First-principles data

FeRhPdCu in F4̄3m, #216 by DFT (r2SCAN) -> L* (CIELAB colour) 85, CIELAB a* (+ red, − green) -1, colour coordinate b* 2, metric chroma C*ab 3
MgFe₄Al₈ in I4/mmm, #139 by DFT (r2SCAN) -> L* (CIELAB colour) 75, CIELAB a* (+ red, − green) 2, colour coordinate b* -1, metric chroma C*ab 2
YCu10Zn2 in Fmmm by DFT (r2SCAN) -> L* (CIELAB colour) 85, CIELAB a* (+ red, − green) 6, colour coordinate b* 5, metric chroma C*ab 8
Y₂ScSb₃ in C2/m, #12 by r²SCAN+rVV10 -> L* (CIELAB colour) 70, CIELAB a* (+ red, − green) 1, colour coordinate b* 1, metric chroma C*ab 1
CaLaAgGe in F4̄3m, #216 by DFT (r2SCAN) -> L* (CIELAB colour) 77, CIELAB a* (+ red, − green) -3, colour coordinate b* -10, metric chroma C*ab 11
YGaSn in P3m1 by DFT (r2SCAN) -> L* (CIELAB colour) 76, CIELAB a* (+ red, − green) 3, colour coordinate b* -2, metric chroma C*ab 4
CaLaMgGa in F4̄3m, #216 by DFT (r2SCAN) -> L* (CIELAB colour) 85, CIELAB a* (+ red, − green) -5, colour coordinate b* -2, metric chroma C*ab 5
La4ZnGa3 in I4/mmm by DFT (r2SCAN) -> L* (CIELAB colour) 83, CIELAB a* (+ red, − green) -4, colour coordinate b* 0.00, metric chroma C*ab 4
SrLaAg₄ in Immm, #71 by DFT (r2SCAN) -> L* (CIELAB colour) 83, CIELAB a* (+ red, − green) -2, colour coordinate b* 13, metric chroma C*ab 13
ErIr₂Si₂ in I4/mmm, #139 by DFT (r2SCAN) -> L* (CIELAB colour) 74, CIELAB a* (+ red, − green) 5, colour coordinate b* 4, metric chroma C*ab 6
YScMg₂ in Fm3̄m, #225 by DFT (r2SCAN) -> L* (CIELAB colour) 77, CIELAB a* (+ red, − green) 5, colour coordinate b* -6, metric chroma C*ab 7
Ag₂Au₃Sn in Cmmm, #65 by DFT (r2SCAN) -> L* (CIELAB colour) 89, CIELAB a* (+ red, − green) -4, colour coordinate b* 7, metric chroma C*ab 8